Simulation summary

indium telluride InTe, neutral vacancy on the In sublattice in a sheet, periodic cell with 36 atoms by PBEsol (remark: doubtful) -> net μ_spin per cell 0.314 Bohr magnetons, largest local magnetic moment (spin contribution) 0.007 Bohr magnetons
lead iodide PbI2, Tl incorporated on the Pb sublattice in a sheet, 1-in-12 replacement by LDA -> net μ_spin per cell 1 Bohr magnetons, largest local magnetic moment (spin contribution) 0.165 Bohr magnetons
cubic BaSnO3 [Pm-3m, cubic], Fe incorporated on the Sn sublattice, x_Fe = 14.3% by PBEsol -> net μ_spin per cell 4.001 Bohr magnetons, largest local magnetic moment (spin contribution) 3.208 Bohr magnetons
strontium titanium oxide SrTiO3 [R3m, rhombohedral], Fe incorporated on the Ti sublattice, 1-in-7 replacement by PBE (remark: doubtful) -> net μ_spin per cell 4 Bohr magnetons, largest local magnetic moment (spin contribution) 2.936 Bohr magnetons
Al2S3 [Cc], I substituting for S (site 3 of 3), 1 in 18 by PBE+D3 -> net μ_spin per cell 1 Bohr magnetons, largest local magnetic moment (spin contribution) 0.179 Bohr magnetons
SiO2 [P6322, hexagonal], B incorporated on the Si sublattice, 1-in-12 replacement by PBEsol+D3 -> net μ_spin per cell 1 Bohr magnetons
AlBN2 [Pm, monoclinic], S incorporated on the N sublattice (4-fold site), 1-in-16 replacement by r2SCAN (remark: doubtful) -> net μ_spin per cell 0.406 Bohr magnetons, largest local magnetic moment (spin contribution) 0.016 Bohr magnetons
lead zirconium titanium oxide Pb2ZrTiO6 [P4mm, tetragonal], P incorporated on the O sublattice (next to 1 Zr), x_P = 16.7% by HSE06 (remark: doubtful) -> net μ_spin per cell 0.997 Bohr magnetons
Al5P2As2Sb [Imm2, orthorhombic], Si incorporated on the P sublattice (site 1 of 2), 1-in-6 replacement by PBEsol (remark: doubtful) -> net μ_spin per cell 0.436 Bohr magnetons, largest local magnetic moment (spin contribution) 0.049 Bohr magnetons
gallium aluminum phosphide GaAl2P3 [P3m1, trigonal], Si incorporated on the P sublattice (next to 1 Al and 3 Ga), x_Si = 16.7% by PBE (remark: doubtful) -> net μ_spin per cell 0.306 Bohr magnetons, largest local magnetic moment (spin contribution) 0.078 Bohr magnetons
tungsten molybdenum selenide WMo3Se8 [P-6m2, hexagonal], Sn incorporated on the Mo sublattice (site 1 of 2), 1-in-9 replacement by rev-vdW-DF2 (remark: doubtful) -> net μ_spin per cell 0.151 Bohr magnetons, largest local magnetic moment (spin contribution) 0.050 Bohr magnetons
Ge3Si3N8 [P31c, trigonal], Al incorporated on the Si sublattice, 1-in-6 replacement by PBE (remark: doubtful: the moment doesn't fit the electron count, so bands are partly filled on this k-mesh) -> net μ_spin per cell 0.500 Bohr magnetons, largest local magnetic moment (spin contribution) 0.082 Bohr magnetons
K3TaO8 [I-42m], Hf substituting for Ta, 1 in 4 by AM05 -> net μ_spin per cell 1 Bohr magnetons, largest local magnetic moment (spin contribution) 0.100 Bohr magnetons
gamma-LiV2O5, Mo incorporated on the vanadium sublattice (8-fold site), 1-in-8 replacement by PBEsol -> net μ_spin per cell 5 Bohr magnetons, largest local magnetic moment (spin contribution) 1.094 Bohr magnetons
HfSSe [P-3m1], neutral Se vacancy, 24-atom cell by PBE+D3(BJ) (remark: doubtful: the moment doesn't fit the electron count, so bands are partly filled on this k-mesh) -> net μ_spin per cell 0.663 Bohr magnetons, largest local magnetic moment (spin contribution) 0.088 Bohr magnetons
tantalum vanadium oxide Ta3VO10 [Pm, monoclinic], N incorporated on the O sublattice (site 2 of 10), x_N = 5% by r2SCAN -> net μ_spin per cell 1 Bohr magnetons
TlGeF3, Zn incorporated on the Tl sublattice in a sheet, 1-in-4 replacement by PBEsol -> net μ_spin per cell 1 Bohr magnetons, largest local magnetic moment (spin contribution) 0.289 Bohr magnetons
magnesium copper phosphide MgCuP [Pnma, orthorhombic], neutral Cu-on-P antisite defect, periodic cell with 24 atoms by PBEsol -> net μ_spin per cell 0.004 Bohr magnetons, largest local magnetic moment (spin contribution) 0.000 Bohr magnetons
InAlAsSb [Pmm2, orthorhombic], neutral vacancy on the Sb sublattice, periodic cell with 32 atoms by HSE06 -> net μ_spin per cell 1 Bohr magnetons, largest local magnetic moment (spin contribution) 0.046 Bohr magnetons
Hf2S3Se, neutral S vacancy (site 1 of 3) in a sheet, 36-atom cell by r2SCAN+D3(BJ) (remark: doubtful: the moment doesn't fit the electron count, so bands are partly filled on this k-mesh) -> net μ_spin per cell 1 Bohr magnetons, largest local magnetic moment (spin contribution) 0.048 Bohr magnetons
cadmium mercury telluride Cd3HgTe4 [P3m1, trigonal], Bi incorporated on the Hg sublattice (site 1 of 2), x_Bi = 16.7% by PBEsol (remark: doubtful) -> net μ_spin per cell 0.335 Bohr magnetons, largest local magnetic moment (spin contribution) 0.043 Bohr magnetons
C40 CrSi2 [P6222, hexagonal], neutral vacancy on the Si sublattice, periodic cell with 27 atoms by PBE (remark: doubtful: the moment doesn't fit the electron count, so bands are partly filled on this k-mesh) -> net μ_spin per cell 3.555 Bohr magnetons, largest local magnetic moment (spin contribution) 0.680 Bohr magnetons
Si5C3 [P-43m, cubic], In incorporated on the Si sublattice (next to 4 Si), 1-in-20 replacement by LDA (remark: doubtful: the moment doesn't fit the electron count, so bands are partly filled on this k-mesh) -> net μ_spin per cell 0.851 Bohr magnetons, largest local magnetic moment (spin contribution) 0.145 Bohr magnetons
calcite-type GaBO3 [R-3c, rhombohedral], neutral vacancy on the B sublattice, periodic cell with 40 atoms by LAK -> net μ_spin per cell 3 Bohr magnetons, largest local magnetic moment (spin contribution) 0.777 Bohr magnetons
Sr2SeS [P4/nmm, tetragonal], Sb incorporated on the Se sublattice (site 2 of 2), x_Sb = 25% by PBEsol (remark: doubtful) -> net μ_spin per cell 0.441 Bohr magnetons, largest local magnetic moment (spin contribution) 0.130 Bohr magnetons
InGa5As5Sb [P3m1, trigonal], neutral Sb-on-Ga antisite defect (site 5 of 5), periodic cell with 36 atoms by revTPSS (remark: doubtful) -> net μ_spin per cell 0.255 Bohr magnetons, largest local magnetic moment (spin contribution) 0.029 Bohr magnetons
MgCdSSe [R3m, rhombohedral], P incorporated on the S sublattice, 1-in-7 replacement by r2SCAN -> net μ_spin per cell 1 Bohr magnetons, largest local magnetic moment (spin contribution) 0.294 Bohr magnetons
tin carbide SnC [P63mc, hexagonal], neutral native C interstitial, periodic cell with 36 atoms by PBE+D3(BJ) -> net μ_spin per cell 1.944 Bohr magnetons, largest local magnetic moment (spin contribution) 0.686 Bohr magnetons
phenacite-type Ge3N4, neutral vacancy on the N sublattice (site 2 of 2), periodic cell with 28 atoms by PBEsol (remark: doubtful) -> net μ_spin per cell 0.388 Bohr magnetons, largest local magnetic moment (spin contribution) 0.065 Bohr magnetons
SnZrGe2Si2N8 [Pm, monoclinic], B incorporated on the Ge sublattice (site 1 of 2), 1-in-6 replacement by HSE06+D3(BJ) -> net μ_spin per cell 1 Bohr magnetons, largest local magnetic moment (spin contribution) 0.404 Bohr magnetons
defect chalcopyrite CdAl2Se4 [I-4, tetragonal], neutral vacancy on the Al sublattice (site 1 of 2), periodic cell with 35 atoms by PBEsol -> net μ_spin per cell 1 Bohr magnetons, largest local magnetic moment (spin contribution) 0.195 Bohr magnetons
hafnium tungsten oxide HfWO5 [Pmma, orthorhombic], neutral vacancy on the W sublattice, periodic cell with 28 atoms by PBEsol -> net μ_spin per cell 6 Bohr magnetons, largest local magnetic moment (spin contribution) 1.095 Bohr magnetons